DFT results

* monoclinic LiVTe2 in C2/m: r2SCAN+rVV10 computed E_gap 0.0 eV
* defect chalcopyrite CdGa2Te4: HSE06 with spin-orbit coupling computed E_gap 1.7 eV
* trigonal LaHfTaO6 in P312: GGA-PBE computed E_gap 4.2 eV
* trigonal NaSrLaH6 in P3: HSE computed E_gap 4.0 eV
* orthorhombic RbNaNiAs2 in Cmcm: HSE computed E_gap 1.4 eV
* HfFe2Pd5 in P4/mmm: r²SCAN computed E_gap 0.0 eV
* triclinic Na2C2O4 in P-1: PBE0 computed E_gap 6.0 eV
* PbMnF6 in R-3m: HSE computed E_gap 4.5 eV
* LiFe3As2 in P4mm: r²SCAN computed E_gap 0.0 eV
* fluorite-type PbO2: r²SCAN computed E_gap 0.0 eV [experimental value: PbO2 (β, P42/mnm): optical gap = 1.7 eV]
* rhombohedral Sb3AsTe3 in R3m: r2SCAN+rVV10 computed E_gap 0.0 eV
* orthorhombic CsInBr4 in Cmc21: HSE computed E_gap 3.1 eV
* cubic Li6NbPS8 in F-43m: HSE computed E_gap 3.9 eV
* tetragonal HfNF in P4/nmm: HSE computed E_gap 3.0 eV
* monoclinic La2Y2N2Te3 in C2/m: r2SCANh computed E_gap 1.7 eV
* triclinic In2AlI7 in P1: HSE computed E_gap 2.8 eV
* orthorhombic AlHTe in Pca21: HSE computed E_gap 3.7 eV
* Bi2HgSe4 in C2/m: HSE computed E_gap 1.2 eV
* brannerite-type MgV2O6 in C2/m: HSE computed E_gap 4.2 eV
* hexagonal KMgBe3F9 in P-6: HSE computed E_gap 9.2 eV
* tetragonal ScNb2Ga2 in P4/nmm: GGA-PBE computed E_gap 0.0 eV
* monoclinic Lu3S4I in Cc: GGA-PBE computed E_gap 2.2 eV
* monoclinic GaClF2 in C2/m: TASK computed E_gap 6.5 eV
* monoclinic Cs2Be3TeSe3 in Cc: HSEsol computed E_gap 3.1 eV